Calculated properties

Ba$_2$ZnAl (space group Imm2), -2.25% biaxial strain parallel to (100), zero out-of-plane strain / N12 (remark: doubtful: the k-mesh, or the interpolation on it, may be too coarse) / DOS near E$_F$ (about ±0.2 eV): 0.726 states/eV per atom / average Fermi velocity: 3.711 10⁵ m/s / strain energy E$_s$: 8.156 meV/atom
Sc$_3$Ru$_4$Sb (space group R$\bar{3}$m) / r2SCAN meta-GGA / DOS near E$_F$ (about ±0.2 eV): 0.611 states/eV per atom
Mo$_6$AlSi (space group P4/mmm) / DFT (PBEsol) / DOS near E$_F$ (about ±0.2 eV): 0.839 states/eV per atom
Pt2Al (space group P63/mmc) / DFT (PBEsol) / DOS near E$_F$ (about ±0.2 eV): 0.341 states/eV per atom / G$_{VRH}$: 51.68 GPa / VRH-averaged elastic modulus E: 144.1 GPa / elastic modulus C$_{11}$: 319.7 GPa / elastic modulus C$_{12}$: 248.2 GPa / elastic modulus C$_{13}$: 141.3 GPa